Computed values

We ran LDA on the CoAgAl2 (1 1 0) surface (space group P4/mmm, No. 123) (8.1 Å film) (remark: doubtful: it includes the strain energy of another functional's geometry) and found that its surface energy is 1.84 J/m2.
When the LaAgO2 (11-20) surface (space group R-3m, No. 166) (3.8 Å film) is calculated with PBE+D3 (remark: doubtful: it includes the strain energy of another functional's geometry), the surface energy is 0.79 J/m2.
When the (100) surface of Co2Cu (space group I4/mmm) (6.4 Å film) is calculated with r2SCAN (remark: doubtful: it includes the strain energy of another functional's geometry), the surface energy is 2.29 J/m2.
We ran LDA on the L12 Fe3Ga (1 1 1) surface (4.2 Å film) (remark: doubtful) and found that its surface energy is 2.29 J/m2.
We ran PBEsol on the face-centered cubic Pt (1 1 1) surface (15.9 Å film) and found that its surface energy is 1.88 J/m2. Experimentally, Pt (Fm-3m) has a mean surface energy of 2.28 J/m² (at the melting point).
When the (11-20) surface of InAlN2 (space group P3m1) (8.3 Å film) is calculated with PBEsol, the surface energy is 1.51 J/m2.
When the (11-20) surface of GaAlN2 (space group P3m1) (7.9 Å film) is calculated with PET-OMat-S (machine-learned potential), the surface energy is 1.96 J/m2.
We ran r2SCAN on the Heusler LiPd2Ge (1 1 0) surface (space group Fm-3m, No. 225) (4.2 Å film) and found that its surface energy is 0.89 J/m2.
When the CuAgBr2 (11-20) surface (space group R3m, No. 160) (8.1 Å film) is calculated with PBEsol, the surface energy is 0.04 J/m2.
When the W3Mo2 (1 0 0) surface (space group C2/m, No. 12) (19.2 Å film) is calculated with r2SCAN (remark: doubtful: it includes the strain energy of another functional's geometry), the surface energy is 3.70 J/m2.
When the (010) surface of WMo4 (space group Fmmm) (6.7 Å film) is calculated with PBEsol, the surface energy is 3.25 J/m2.
When the (11-20) surface of CdZnTe2 (space group P3m1) (4.4 Å film) is calculated with PET-MAD-S 1.6 (machine-learned potential), the surface energy is 0.23 J/m2.
We ran r2SCAN+D4 on the SrZn2N2 (11-20) surface (space group P-3m1, No. 164) (7.1 Å film) (remark: doubtful: it includes the strain energy of another functional's geometry) and found that its surface energy is 1.33 J/m2.
When the (110) surface of Cs2NaFeF6 (space group Fm-3m) (6.1 Å film) is calculated with LDA+U (remark: doubtful: it includes the strain energy of another functional's geometry), the surface energy is 0.56 J/m2.
We ran PBE on the CsFe2SiAs (1 0 0) surface (space group I4mm, No. 107) (3.7 Å film) (remark: doubtful: it includes the strain energy of another functional's geometry) and found that its surface energy is 0.90 J/m2.
When the (10-10) surface of WAl5 (space group P6322) (8.4 Å film) is calculated with PBE (remark: doubtful: it includes the strain energy of another functional's geometry), the surface energy is 2.04 J/m2.